DFT results

With HSE06 hybrid DFT, we obtain for a beryllium–oxygen defect pair (Be_{Si}–O_{i}) in 4H-silicon carbide in P63mc (4H polytype, charge -1, spin 1/2, on the quasi-cubic site of Si, about Cs symmetry, nucleus: C with 3 Si at 1.85 to 1.87 Å and 1 Be at 1.92 Å, 3.06 Å from the atom with the most spin) an isotropic ¹³C hyperfine coupling a of 28.3 MHz, an axial ¹³C hyperfine coupling b (A∥ = a + 2b) of 2.86 MHz, a net spin on the atom (in its Voronoi cell) of 0.030 electrons, a net s spin on the atom (in its PAW sphere) of 0.004 electrons and a net p spin on the atom (in its PAW sphere) of 0.015 electrons.
Calculations on a substitutional sodium atom in carbon in Fd-3m (charge 0, spin 3/2, about Td symmetry, nucleus: C with 4 C at 1.52 to 1.55 Å, 2.28 Å from the atom with the most spin, mean of 12 alike) with HSE06 hybrid DFT yield an isotropic ¹³C hyperfine coupling a of 12.0 MHz, an axial ¹³C hyperfine coupling b (A∥ = a + 2b) of 1.60 MHz, a net spin on the atom (in its Voronoi cell) of 0.037 electrons, a net s spin on the atom (in its PAW sphere) of 0.005 electrons and a net p spin on the atom (in its PAW sphere) of 0.022 electrons.